{"compound": "monoclinic HfNZr₂", "space_group": "No. 5", "system": "uniaxial [100] strain of +0.5%", "method": "r2SCAN meta-GGA", "density of states within about 0.2 eV of the Fermi level [states/eV per atom]": 0.448, "energy relative to the unstrained cell [meV/atom]": 0.268, "uniaxial stress, positive in tension [GPa]": 0.899}
{"compound": "trigonal NbPt₂S₂Se₄", "space_group": "No. 156", "method": "rVV10", "density of states within about 0.2 eV of the Fermi level [states/eV per atom]": 0.398, "shear modulus (Hill average) [GPa]": 25.92, "Young's modulus (Hill average) [GPa]": 65.54, "elastic constant C11 [GPa]": 138.4, "elastic constant C12 [GPa]": 44.05, "elastic constant C13 [GPa]": 26.71}
{"compound": "orthorhombic LuNi₄Sn", "space_group": "No. 65", "method": "HSE12", "density of states within about 0.2 eV of the Fermi level [states/eV per atom]": 0.424}
{"compound": "hexagonal NSc₃Zn", "space_group": "No. 176", "method": "WC", "density of states within about 0.2 eV of the Fermi level [states/eV per atom]": 0.523}
{"compound": "MoGaSb", "space_group": "I4mm", "system": "on the lattice of MoAlSb", "method": "TM", "density of states within about 0.2 eV of the Fermi level [states/eV per atom]": 0.154, "mean Fermi velocity [10⁵ m/s]": 3.435}
{"compound": "Mg2Co3Ga", "space_group": "R-3m", "system": "-1% biaxial strain in the (0001) plane", "method": "LDA (VWN)", "density of states within about 0.2 eV of the Fermi level [states/eV per atom]": 0.991, "spin polarisation near the Fermi level [%]": -53.17, "largest spin moment on one atom [μB]": 1.209}
{"compound": "inverse Heusler AlFeMn₂", "system": "constrained to the Mn₂FeGa lattice", "method": "DFT (PBEsol)", "remark": "doubtful", "density of states within about 0.2 eV of the Fermi level [states/eV per atom]": 1.144, "mean Fermi velocity [10⁵ m/s]": 1.125, "spin polarisation near the Fermi level [%]": 92.21, "largest spin moment on one atom [μB]": 2.349}
{"compound": "cubic AgCuZn₂", "space_group": "No. 225", "system": "constrained to the PdAgZn₂ lattice", "method": "WC", "density of states within about 0.2 eV of the Fermi level [states/eV per atom]": 0.249, "mean Fermi velocity [10⁵ m/s]": 13.83}
{"compound": "hexagonal Ag₃Rh", "space_group": "No. 194", "method": "r2SCAN meta-GGA", "remark": "doubtful: the average over energy may be far from the value at the Fermi level itself, and can even change the other way", "density of states within about 0.2 eV of the Fermi level [states/eV per atom]": 0.770}
{"compound": "orthorhombic Al₄Cu₂IrNi", "space_group": "No. 47", "method": "DFT (PBEsol)", "density of states within about 0.2 eV of the Fermi level [states/eV per atom]": 0.334, "shear modulus (Hill average) [GPa]": 62.22, "Young's modulus (Hill average) [GPa]": 165.8, "Poisson's ratio (Hill average)": 0.332, "longitudinal speed of sound in a polycrystal [km/s]": 5.599, "transverse speed of sound in a polycrystal [km/s]": 2.805}
{"compound": "monoclinic Al₂Mo", "space_group": "No. 10", "system": "constrained to the TiAl₂ lattice", "method": "DFT-LDA", "density of states within about 0.2 eV of the Fermi level [states/eV per atom]": 0.758}
{"compound": "cubic InOSn₃", "space_group": "No. 221", "method": "DFT (PBEsol)", "density of states within about 0.2 eV of the Fermi level [states/eV per atom]": 0.394}
{"compound": "Fe5Pb", "space_group": "P-3m1", "method": "r2SCAN+SOC", "density of states within about 0.2 eV of the Fermi level [states/eV per atom]": 0.498, "largest spin moment on one atom [μB]": 2.884, "largest orbital moment on one atom, in size [μB]": 0.079}
{"compound": "tetragonal As₂CdPb", "space_group": "No. 115", "method": "DFT-LDA", "density of states within about 0.2 eV of the Fermi level [states/eV per atom]": 0.172, "mean Fermi velocity [10⁵ m/s]": 4.336}
{"compound": "hexagonal AsHf₄N₂Te", "space_group": "No. 187", "method": "optB88-vdW", "density of states within about 0.2 eV of the Fermi level [states/eV per atom]": 0.387}
{"compound": "BaMg2Au2", "space_group": "I4/mmm", "method": "r2SCAN+SOC", "density of states within about 0.2 eV of the Fermi level [states/eV per atom]": 0.448}